Computed values

[MACE-MPA-0 (machine-learned potential)] PbTiAs2O8 (P-3): ΔEf = -1.82 eV/atom
[r2SCAN meta-GGA] Na2MgBr2Cl2 (I4/mmm): ΔEf = -1.91 eV/atom
[DFT-LDA] UO2Cl2 (uranyl chloride) (R-3m): ΔEf = -2.49 eV/atom [experiment: UO2Cl2 (Pnma): formation enthalpy = -2.6019 eV/atom (298 K)]
[MS1] TiMnIrPd (P42/mmc): ΔEf = -0.65 eV/atom
[AM05] Sc4CGa2 (I4/mmm) (remark: doubtful: it includes the strain energy of another functional's geometry): ΔEf = -0.52 eV/atom
[GGA-PBEsol] Al7P2AsSb4 (R3m): ΔEf = -0.22 eV/atom
[LAK] GeSi6C6Sn (R3m) (remark: doubtful: it includes the strain energy of another functional's geometry): ΔEf = 0.19 eV/atom
[rVV10] Co2Cu3Ni3 (Pm) (remark: doubtful: it includes the strain energy of another functional's geometry): ΔEf = 0.10 eV/atom
[optB88-vdW] PuRhAl (P-62m) (remark: not the ground state; doubtful: it includes the strain energy of another functional's geometry): ΔEf = -0.78 eV/atom
[RPA@r2SCAN] V2MoCrN4 (P-6m2): ΔEf = -0.77 eV/atom
[HSE06+D3(BJ)] AuAlF5 (P4/n): ΔEf = -2.24 eV/atom
[PBEsol+D3] PbSiCl6 (Fm-3m) (remark: doubtful: it includes the strain energy of another functional's geometry): ΔEf = -1.02 eV/atom
[BEEF-vdW] Ti3Ru5Al4 (Pmm2) (remark: doubtful: it includes the strain energy of another functional's geometry): ΔEf = -0.62 eV/atom
[r2SCAN+D3(BJ)] Mg3Cu3Bi4 (P-43m) (remark: doubtful: it includes the strain energy of another functional's geometry): ΔEf = 0.16 eV/atom
[r2SCAN+SOC] BaIn6Al2 (P4/mmm): ΔEf = -0.13 eV/atom
[MACE-MPA-0 (machine-learned potential)] GeSi4C (P3m1) (remark: doubtful: it includes the strain energy of another functional's geometry): ΔEf = 0.37 eV/atom
[r2SCAN+D3(BJ)] In2IBr (C2/m) (remark: doubtful: it relaxed to a cell whose proportions differ from the given one's by over 8%): ΔEf = -0.73 eV/atom
[PET-OMAD-S (machine-learned potential)] InGa3P3As (R3m): ΔEf = -0.30 eV/atom
[r2SCAN meta-GGA] HfTaNb2O8 (C2/m): ΔEf = -3.04 eV/atom
[r2SCAN+D3(BJ)] Al2SbAsS6Se2 (P1) (remark: doubtful: it includes the strain energy of another functional's geometry): ΔEf = -0.56 eV/atom
[MS2] VAu (Pm-3m) (remark: doubtful: it includes the strain energy of another functional's geometry): ΔEf = 0.01 eV/atom
[r2SCAN meta-GGA] Ag2SnSbS4 (P2/m): ΔEf = -0.27 eV/atom
[r2SCAN+D3(BJ)] C10H18Br2N4O2Sn (P-1): ΔEf = -0.33 eV/atom
[r2SCAN meta-GGA] TaFeAgO6 (P312): ΔEf = -1.62 eV/atom
[r2SCAN meta-GGA] In4Al2P3As3 (P3m1): ΔEf = -0.46 eV/atom
[GGA-PBEsol] Ru2CoNi2Al3 (R3m): ΔEf = -0.44 eV/atom
[SevenNet-l3i5 (machine-learned potential)] Ba7Bi3O2 (I4/mmm): ΔEf = -1.50 eV/atom
[MACE-MPA-0 (machine-learned potential)] HfZrPt2Pd4 (P4/mmm): ΔEf = -0.92 eV/atom
[RPA@r2SCAN] SbBPAs (R3m): ΔEf = -0.01 eV/atom
[HSE06 hybrid DFT] hexagonal Ni2In (P63/mmc): ΔEf = -0.04 eV/atom
[HSE06 hybrid DFT] Ta2IrO6 (P-3m1): ΔEf = -1.87 eV/atom
[r2SCAN meta-GGA] CaAg2GeO4 (I222): ΔEf = -1.55 eV/atom